Computed values

formula & symmetry & system & theory & remark & substitution energy [eV] \\
\hline
Ta2Si & I4/mcm & Pb substituting for Ta, 1 in 16 & r2SCAN meta-GGA & - & 3.94 \\
Sn$_{5}$Ge$_{5}$Si$_{2}$ & No. 6 & substitutional C on the Ge site (next to 2 Ge and 2 Sn), on 1 of 10 sublattice sites & DFT (PBEsol) & - & 3.19 \\
Pt$_{2}$CoV & No. 123 & substitutional Fe on the Co site, on 1 of 8 sublattice sites & DFT-LDA & doubtful & -0.14 \\
4H-SnS$_{2}$ & - & substitutional Bi on the S site (site 2 of 2), on 1 of 16 sublattice sites & PET-MAD-S 1.6+D3(BJ) (machine-learned potential) & - & 2.28 \\
ordered Cd$_{0.8}$Zn$_{0.2}$S$_{0.2}$Te$_{0.8}$ & No. 8 & substitutional Bi on the Te site (site 2 of 4), on 1 of 12 sublattice sites & DFT (PBEsol) & - & 1.80 \\
CdInBr$_{3}$ & No. 62 & substitutional Te on the Br site (2-fold site), on 1 of 24 sublattice sites & HSE06 hybrid DFT & - & 1.77 \\
VMgO$_{3}$ & No. 63 & substitutional Ni on the Mg site, on 1 of 6 sublattice sites & BEEF-vdW & doubtful: it includes the strain energy of another functional's geometry & 4.72 \\
D022 TiAl3 & I4/mmm & Sc substituting for Al (site 1 of 2), 1 in 27 & r2SCAN meta-GGA & - & 0.57 \\
ordered Mg$_{0.625}$Zn$_{0.375}$ & No. 193 & substitutional Au on the Mg site (8-fold site), on 1 of 20 sublattice sites & r2SCAN+SOC & doubtful: it includes the strain energy of another functional's geometry & -0.99 \\
enargite-type Cu$_{3}$PS$_{4}$ & - & substitutional Te on the S site (site 1 of 3), on 1 of 16 sublattice sites & r2SCAN meta-GGA & - & 1.31 \\
pyrite-type PbO$_{2}$ & No. 205 & substitutional Sb on the Pb site, on 1 of 8 sublattice sites & r2SCAN meta-GGA & doubtful & -2.48 \\
Pd$_{3}$CoSi$_{4}$ & No. 6 & substitutional Al on the Co site, on 1 of 4 sublattice sites & DFT (PBEsol) & - & 1.95 \\
Mg6Rh2Pd & P-3m1 & Ag substituting for Mg (next to 3 Mg, 1 Pd and 3 Rh), 1 in 24 & DFT (PBEsol) & - & 0.39 \\
MnRbO$_{4}$ & No. 62 & substitutional Tc on the Mn site, on 1 of 4 sublattice sites & r2SCAN meta-GGA & - & -1.48 \\
GaTa$_{2}$C MAX phase & No. 194 & substitutional Sn on the Ta site, on 1 of 16 sublattice sites & r2SCAN+SOC & - & 4.48 \\
Zn2SnSiN4 & I-4 & Fe substituting for Sn, 1 in 5 & HSE06 hybrid DFT & - & 1.35 \\